DFT results

B3LYP-D4/C-PCM gives the fourth intermediate in the aqueous cleavage of the Ta-O bond of TaO(OH)2-OTaO(OH)2 (a cluster model of Ta2O5) by two HF (3 further explicit waters, etchant at 1 mol/L, its parts already together, a path on which the metal first binds the new group; at this point: with the bond whole and a new group other than water on the metal) a tantalum–oxygen separation along the bond to the leaving group of 2.128 Å.

ωB97X-D3(BJ) predicts that gaseous TaO2H (name: hydridodioxotantalum) has a center-to-ligand Ta-O separation of 1.721 Å, an internuclear separation R(Ta–H) of 1.787 Å, an angle H-Ta-O of 104 degrees and an angle between two Ta–O bonds of 107 degrees.